DFT results

baddeleyite (zirconium(IV) oxide), (Si$_\text{Zr}$–V$_\text{O}$) defect complex, charge -1, spin 1/2, on the O site with 3 Zr at a mean 2.09 Å, about C1 symmetry, nucleus: Zr with 7 O at 2.04 to 2.29 Å, 3.41 Å from the atom with the most spin
functional: DD-PBE0 on HSE06 geometries
⁹¹Zr nuclear quadrupole coupling constant (NQCC): -21.2 MHz
spin density integrated over the atom's Voronoi cell: 0.012 electrons

ordered Hf$_{0.5}$Zr$_{0.5}$O$_{2}$ [No. 7], Co$_\text{Hf}$, polar orthorhombic phase, Hf and Zr in alternate (001) planes, charge -2, spin 3/2, about C1 symmetry, nucleus: Zr with 7 O at 1.98 to 2.29 Å, 3.6 Å from the atom with the most spin
functional: DD-PBE0 on HSE06 geometries
remark: not checked against measurements; the sign means little, as η is near 1
⁹¹Zr nuclear quadrupole coupling constant (NQCC): -28.3 MHz